| Crystal | Symmetry | System | Functional | Result |
|---|---|---|---|---|
| Hf$_5$TiRh$_4$ intermetallic | P4/mmm | - | HSEsol | electronic density of states near the Fermi level (within about 0.2 eV) 0.604 states/eV per atom |
| indium gallium aluminum arsenide (In$_2$GaAlAs$_4$) | P$\bar{4}$m2 | neutral gallium vacancy (VGa), 32-atom supercell, elemental reference states | GGA-PBEsol | formation energy E$_f$ 3.13 eV |